Calculated properties

- cubic RbNiF3 (Pm-3m): r²SCAN+U ρ 4.92 g cm⁻³, energy relative to competing phases -26 meV atom⁻¹; vs experiment: RbNiF3 (6H, P63/mmc): density = 4.742 g/cm³ (single crystal, X-ray density, X-ray diffraction)
- RbMnO2 (P21/m): r²SCAN+U+rVV10 ρ 4.65 g cm⁻³, energy relative to competing phases 48 meV atom⁻¹
- Cs2Ti2O5 (R-3m): r²SCAN ρ 4.08 g cm⁻³, energy relative to competing phases 89 meV atom⁻¹, E_coh 5.58 eV atom⁻¹
- CsEuBr2Cl (Pnma): r²SCAN+rVV10 ρ 4.27 g cm⁻³, energy relative to competing phases 32 meV atom⁻¹, E_coh 3.85 eV atom⁻¹